[r2SCAN+rVV10] SiH2Cl2 on unpassivated amorphous InGaZnO4, coverage 0.86 per nm², reacted: split into SiH2Cl (on O and Zn) and Cl (on Ga), 1 Si-Cl bond opened (remark: not checked against measurements; one small patch, and a learned potential made the glass; other products may be lower): reactive adsorption energy relative to the gas-phase molecule (negative = exothermic) = -2.95 eV
[transition-state theory on r2SCAN+rVV10] amorphous SiO2 with 4.1 OH per nm², tricarbonyl(trimethylenemethane)ruthenium adsorbed, 1.45 nm² cell (remark: not checked against measurements; one patch of a glass that a learned potential made; the reference surface relaxed to a lower form; the slab has a lower form): activation energy for molecular desorption from the Arrhenius equation at 250 °C = 0.74 eV, log10 A (s⁻¹), molecular desorption, 250 °C = 17.6, log10 of the molecular desorption rate constant in s⁻¹ at 150 °C = 8.8, log10 of the molecular desorption rate constant in s⁻¹ at 250 °C = 10.5, log10 of the molecular desorption rate constant in s⁻¹ at 350 °C = 11.6, log10 of the molecular desorption rate constant in s⁻¹ at 450 °C = 12.4